Computed values

optB88-vdW run on GaScB₂N₄ (No. 119) finished: formation energy per atom = -0.62 eV/atom
SevenNet-0 (machine-learned potential) run on Mn₃HgS₂Se₂ (No. 160) finished: formation energy per atom = -0.35 eV/atom
DFT (r2SCAN) run on CoAg₇ (No. 225) (remark: not the ground state) finished: elastic stiffness constant C44 = 54.47 GPa, largest on-site spin moment = 2.076 μ_B, Poisson's ratio (Hill) = 0.346, speed of sound (longitudinal, polycrystalline) = 3.941 km s⁻¹, polycrystalline shear wave velocity = 1.913 km s⁻¹, Debye temperature (elastic) = 250.2 K
DFT (LDA) run on Sc2PtGa (P4/mmm) finished: formation energy per atom = -0.97 eV/atom
DFT (r2SCAN) run on Ru₂RhNi₂Ga₅ (No. 166) finished: mean density of states in a window of roughly ±0.2 eV centred on EF = 0.385 states/eV per atom
hybrid DFT (HSE06) run on Al₂TeO₆ (No. 162) finished: calculated band gap = 3.76 eV
PET-OMat-S (machine-learned potential) run on ScCu₂GeP (No. 107) finished: average volume per atom = 15.1 Å³/atom
DFT (LDA) run on MgPd₂Ag (No. 216) (remark: doubtful: it includes the strain energy of another functional's geometry) finished: ΔE relative to P4/mmm = 91.37 meV atom⁻¹
AM05 run on CaInCl₃ (No. 160) finished: average volume per atom = 31.9 Å³/atom
r2SCAN+rVV10 run on MnB (I41/amd) finished: mean density of states in a window of roughly ±0.2 eV centred on EF = 0.294 states/eV per atom, spin polarization near the Fermi level = -1.48 %, largest on-site spin moment = 2.306 μ_B
DFT-PBEsol run on Ca2MnS3 (C2/m) finished: magnetization M = 0.00 μ_B/atom
PBEsol+DMFT run on Zr4Pt2NiPd (Pm), -0.8% biaxial strain in the (001) plane finished: calculated band gap = 0.00 eV
mBJ run on NaBiZr2O6 (C2/m) finished: harmonic average of the effective mass of holes over crystal directions = 1.691 m₀
vdW-DF2 run on Ba₂MgF₆ (No. 139) finished: average volume per atom = 15.7 Å³/atom
DFT (r2SCAN) run on Ru6Zn5P (Immm) finished: formation energy per atom = -0.07 eV/atom
hybrid DFT (HSE06) run on SrMg₅P₄ (No. 164), under +2.25% shear between [112̄0] and [0001] (remark: doubtful: the k-points may have missed a band edge, or a crossing of bands) finished: calculated band gap = 1.88 eV
DFT-PBEsol run on CuCoCl₃I (No. 1) finished: magnetization M = 0.66 μ_B/atom
DFT (r2SCAN) run on RuPdSi₄ (No. 166) finished: mean density of states in a window of roughly ±0.2 eV centred on EF = 0.343 states/eV per atom
rVV10 run on MoTaS₂Se₂ (No. 187), biaxially strained by -0.8% in the (0001) plane finished: mean density of states in a window of roughly ±0.2 eV centred on EF = 0.477 states/eV per atom
DFT-PBEsol run on beta-copper aluminum oxide finished: average electron effective mass = 0.61 m₀
DFT-PBEsol run on YBiO₄ (No. 141), biaxially strained by -2.4% in the (001) plane (remark: doubtful) finished: harmonic average of the effective mass of holes over crystal directions = 0.629 m₀
DFT-PBEsol run on In₂GaBN₄ (No. 121) finished: calculated band gap = 0.56 eV
r2SCAN+D3(BJ) run on ZrTi4Se10 (P-3m1), at 2 GPa finished: lattice constant a = 3.557 Å, c-axis length = 29.24 Å, ρ_calc = 5.558 g/cm³, ⟨dNN⟩ = 2.563 Å, minimum first-shell coordination distance d_min of Zr = 2.641 Å, longest center-to-vertex distance in the Zr coordination polyhedron = 2.641 Å
r2SCAN+D3(BJ) run on C₆H₂Cl₂O₄ (No. 14), pressurized to 1.5 GPa finished: average electron effective mass = 2.88 m₀